{"compound": "ordered Ta0.5Nb0.5C", "space_group": "R-3m", "system": "neutral carbon self-interstitial, 28 atoms per supercell, pure elements as reference", "method": "PBEsol", "defect formation energy [eV]": 4.99}
{"compound": "CoAg2Cu", "space_group": "C2/m", "system": "(0 1 0) surface plane, 4.0 Å thick film", "method": "PBEsol", "remark": "doubtful", "net moment [μB per atom]": 0.40}
{"compound": "Mg4MnO5", "space_group": "R-3m", "system": "neutral magnesium monovacancy (site 1 of 2), 40-atom supercell", "method": "PBE", "net spin moment of the cell [μB]": 18}
{"compound": "Sr2Pt2Cd", "space_group": "Immm", "system": "(1 0 0) surface plane, 6.8 Å thick film", "method": "PBE", "work function [eV]": 3.16}
{"compound": "Ta2NbAl9", "space_group": "C2/m", "method": "LDA", "lattice constant a [Å]": 9.291, "lattice constant b [Å]": 3.801, "lattice constant c [Å]": 11.39, "density [g/cm³]": 6.304, "mean distance to the nearest neighbour [Å]": 2.687, "β of the conventional cell [°]": 114.0}
{"compound": "ordered TiSe0.5S0.5", "space_group": "P-6m2", "system": "(11-20) surface plane, 8.2 Å thick film", "method": "PBEsol", "work function [eV]": 3.79}
{"compound": "Cs2Ge2Br3I3", "space_group": "Cm", "method": "PBEsol", "lattice constant a [Å]": 8.136, "lattice constant b [Å]": 8.083, "lattice constant c [Å]": 11.40}
{"compound": "chalcopyrite AgInTe2", "system": "(1 1 0) surface plane, 7.0 Å thick film", "method": "PBEsol", "computed smallest direct gap [eV]": 1.230, "observed": "bulk AgInTe2 (I-42d): smallest direct gap 1.12 eV (300 K, absorption)"}
{"compound": "hcp Al", "system": "neutral vacancy, 48 atoms per supercell, pure elements as reference", "method": "PBEsol", "defect formation energy [eV]": 0.64, "observed": "Al (fcc, Fm-3m): vacancy formation energy 0.67 eV (weighted average of published experiments)"}
{"compound": "ordered Al0.25Ga0.75N", "system": "atomically thin sheet", "method": "PBE", "ionization potential [eV]": 5.30}
{"compound": "A15 Ta3Ge", "space_group": "Pm-3n", "method": "PBEsol+SOC", "computed band gap [eV]": 0.00, "observed": "band gap 0 eV (A15 (Cr3Si type), a metal, no gap)"}
{"compound": "La3Y3Nb2O14", "space_group": "Pm", "method": "PBE", "hole mass (harmonic mean over directions) [m_e]": 1.955}
{"compound": "Fe", "space_group": "Fm-3m", "system": "(0 0 1) surface plane, 5.1 Å thick film", "method": "PBEsol", "remark": "doubtful", "mean distance to the nearest neighbour [Å]": 2.369, "distance between the film's outermost nuclei [Å]": 3.296, "shortest distance between two atoms [Å]": 2.369}
{"compound": "LiB4Ge", "space_group": "Pmmm", "system": "lead substitutional on lithium, 1 in every 4 substituted", "method": "PBE", "substitution energy [eV]": 2.25}
{"compound": "LiNbO3-type MgSiO3", "system": "(11-20) surface plane, 4.9 Å thick film", "method": "PBEsol", "electron affinity [eV]": 3.02}
{"compound": "RuGe", "space_group": "Pm-3m", "system": "(1 1 0) surface plane, 8.5 Å thick film", "method": "r2SCAN", "surface energy [J/m²]": 1.39}
{"compound": "In2B", "space_group": "Pnnm", "system": "(0 0 1) surface plane, 7.6 Å thick film", "method": "PBE+D4", "remark": "doubtful: it includes the strain energy of another functional's geometry", "surface energy [J/m²]": 0.91}
{"compound": "TiCrSb2", "space_group": "P-3m1", "system": "(10-10) surface, 3.5 Å film", "method": "PBEsol", "remark": "doubtful", "work function [eV]": 4.71}
{"compound": "MgHf2O5", "space_group": "Cmcm", "system": "(0 0 1) surface plane, 10.5 Å thick film", "method": "PBE", "electron affinity [eV]": 1.93}
{"compound": "ScAuGe", "space_group": "P63mc", "system": "(11-20) surface, 4.4 Å film", "method": "PBE", "density of states within about 0.2 eV of the Fermi level [states/eV per atom]": 0.428}
{"compound": "HfZr2CN2", "space_group": "P3m1", "system": "oxygen substitutional on nitrogen (next to 3 Hf and 3 Zr), 1 in every 8 substituted", "method": "AM05", "remark": "doubtful: it includes the strain energy of another functional's geometry", "substitution energy [eV]": -1.18}
{"compound": "C14 ZrAl2", "space_group": "P6_3/mmc", "method": "PBEsol", "volume [Å³ per atom]": 17.3}
{"compound": "MgCd2Zn2Te5", "space_group": "Imm2", "system": "(010) surface, 4.5 Å film", "method": "r2SCAN", "remark": "doubtful: it includes the strain energy of another functional's geometry", "surface energy [J/m²]": 0.26}
{"compound": "L10 NiFe", "system": "(1 1 0) surface plane, 3.5 Å thick film", "method": "MACE-MPA-0 (machine-learned potential)", "surface energy [J/m²]": 2.08}
{"compound": "Co2PtPdSi4", "space_group": "Pm", "method": "r2SCAN", "density of states within about 0.4 eV of the Fermi level [states/eV per atom]": 0.230}
{"compound": "Cs4SnPb3I12", "space_group": "Pm", "method": "revPBE", "computed band gap [eV]": 2.30}
{"compound": "Ga2AlPAs2", "space_group": "I-4m2", "method": "r2SCAN", "remark": "doubtful", "mean electron mass [electron masses]": 0.32}
{"compound": "ScLaBiFeO6", "space_group": "R3", "method": "r2SCAN", "remark": "not the ground state", "volume [Å³ per atom]": 12.9}
{"compound": "CuAu-ordered In0.5Ga0.5Sb", "method": "LDA", "bulk modulus [GPa]": 51}
{"compound": "Na2PdC2", "space_group": "P-3m1", "system": "silver substitutional on palladium, 1 in every 6 substituted", "method": "PBEsol", "lattice constant a [Å]": 4.458, "lattice constant c [Å]": 5.224, "mean distance from the doped site to its 2 nearest neighbours [Å]": 1.997, "change in volume per atom [%]": 0.217}
{"compound": "Zr3Ge3N8", "space_group": "R-3m", "method": "rSCAN", "computed widest gap near the Fermi level [eV]": 1.579, "computed gap between filled and empty levels [eV]": 1.579}
{"compound": "ordered W0.5Mo0.5C", "space_group": "Imm2", "system": "(1 0 0) surface plane, 4.4 Å thick film", "method": "PET-OMAD-S (machine-learned potential)", "surface energy [J/m²]": 3.83}